Q: What does hybrid DFT (HSE06) give for tetragonal TiW [No. 129]?
A: The electronic DOS in a window of about ±0.2 eV centered on the Fermi energy is 0.921 states/eV per atom and the ⟨vF⟩ is 4.601 10⁵ m/s.

Q: What does OFR2 give for Mg3YPd4 [P4/mmm]?
A: The cell volume per atom is 17.0 Å^3/atom.

Task: estimate the hybrid DFT (HSE06) result for triclinic ZnIn3PTe2Se2 [No. 1].
Answer: mass density 5.265 g/cm^3, average nearest-neighbor distance ⟨dNN⟩ 2.548 angstrom, unit-cell parameter a 5.954 angstrom, b 7.265 angstrom, c 7.440 angstrom and average bond length from Te to its 3 closest atoms 2.788 angstrom

Task: estimate the hybrid DFT (HSE06) result for rhombohedral Ba2AgSi [No. 160].
Answer: lowest Γ-point phonon frequency excluding acoustic modes (imaginary reported as negative) 60.15 1/cm

Q: What does DFT (PBEsol) give for rhombohedral ordered AgSn0.5Ge0.5Br3 [No. 146] (-3% [0001] uniaxial strain)?
A: The E_strain is 1.093 meV per atom and the uniaxial stress (+ tensile, − compressive) is -0.394 GPa.

Task: estimate the DFT (r2SCAN) result for orthorhombic Rb2AuBr [No. 63].
Answer: E_form -1.19 eV/atom

Task: estimate the MACE-MPA-0 (machine-learned potential) result for Au5Cu4 [I4/mmm].
Answer: cell volume per atom 15.6 Å^3/atom

Q: What does DFT (r2SCAN) give for rhombohedral InAlO3 [No. 161]?
A: The mass density is 6.193 g/cm^3, the average nearest-neighbor distance ⟨dNN⟩ is 1.930 angstrom, the unit-cell parameter a is 5.145 angstrom, the c is 13.32 angstrom and the mean bond length between the In site and its 6 nearest neighbours is 2.195 angstrom.